Calculated properties

HSE06@PBE predicts that Al3 In2 N8 Y3 (space group Cm, monoclinic) has a calculated minimum direct energy gap of 2.514 eV.